Computed values

Formula; Space group; Functional; Remark; Formation enthalpy [eV/atom]
Al₂Ga₂P₃As; P3m1, no. 156; vdW-DF-cx; doubtful: it includes the strain energy of another functional's geometry; -0.45
TiZr₆Bi; P3̄, no. 147; HSE06; doubtful: it includes the strain energy of another functional's geometry; -0.10
Ta3Nb; Cmcm; PET-MAD-S 1.6 (machine-learned potential); -; 0.00
ordered MgS₀.₅Te₀.₅; P1, no. 1; SevenNet-l3i5 (machine-learned potential); -; -1.11